Computed values

1. BaSrZnMoO6 (F-43m): LDA electron effective mass 1.41 m_e
2. IrSnSe4 (C2/m), -0.8% biaxial strain in the (100) plane: HSE06+D3(BJ) volume 21.4 Å³/atom
3. ordered Cs0.5Rb1.5Se (P-4m2): PBEsol (remark: without LO-TO splitting) highest zone-center phonon 107 cm-1
4. InGa6As5Sb2 (Imm2), +1% biaxial strain parallel to (001): r2SCAN longest distance from As to its first shell of neighbours 2.626 Å, strain normal to the (001) plane -0.904 %
5. Hg2Ga2O5 (R3m): vdW-DF-cx (remark: doubtful: it includes the strain energy of another functional's geometry) formation energy -1.16 eV/atom
6. K2NiF4-type Ba2RuO4: PBEsol+SOC calculated band gap 0.00 eV
7. antiperovskite Co3MgC (Pm-3m): PBEsol+SOC magnetic moment 0.20 μB/atom
8. RuCo2NiSi8 (P4/mmm), +2% biaxial strain parallel to (001): GFN1-xTB (tight binding) energy relative to the unstrained cell 1.727 meV/atom, mean in-plane stress, positive in tension 0.907 GPa
9. Sr2MgAlIn2 (Cm): PBEsol+D3(BJ) density of states within about 0.2 eV of the Fermi level 0.435 states/eV per atom
10. BaIn2Te3Se (C2): r2SCAN electron effective mass 0.30 m_e
11. ordered Hf0.5Ti0.5C (Pmmn), at the lattice parameters of HfZrC2: r2SCAN density of states within about 0.2 eV of the Fermi level 0.136 states/eV per atom
12. TlIrTe2 (P-3m1): SG4 volume 26.6 Å³/atom